Simulation summary

When a Si-site vacancy with H added, near the interface of SiO2 on the polar faces of 4H-SiC (distance from interface 1 0.7 Å, within 4H-SiC, (0001) Si-face in contact with SiO2) is calculated with HSE06 (remark: one site in one model; a broken-symmetry spin state), the net spin moment (charge state +1) is 0.00 μB, the length of the H atom's shortest bond, to C (charge state +1) is 1.095 Å, the intrinsic atomic orbital (IAO) charge of the H atom (charge state +1) is 0.21 e and the largest Hirshfeld spin of one atom, on C (charge state +1) is 0.49 μB.

We ran RPBE-D3//r²SCAN+rVV10 on aniline adsorbed on a free monolayer of MoSe2 (coverage 0.66 per nm², intact) (remark: not checked against measurements) and found that its adsorption energy (negative if bound) is -0.69 eV.

We ran HSE06 on P_{S} in zinc-blende SZn (total magnetic moment 1 μB for q = +2 and 0 μB for q = +1) (remark: one charge is never the lowest (negative U)) and found that its mass-weighted displacement ΔQ between the charge states (+2/+1) is 4.54 amu^½ Å and its largest displacement of an atom between the charge states (+2/+1) is 0.43 Å.

When an O atom (bonded to 4 In; 3.49 Å from the defect) at an O vacancy (charge +2; the missing O was bonded to 2 In and 1 Ga; nearest metals Ga at 2.2 Å, In at 2.5 Å, Ga at 2.5 Å, In at 2.9 Å and In at 3.5 Å) in amorphous indium gallium oxide with an atomic In:Ga ratio of 1:2 is calculated with LAK on r²SCAN geometries (remark: such values missed their lab check; a learned potential made the glass), the quadrupole coupling C_Q of ¹⁷O is -2.32 MHz.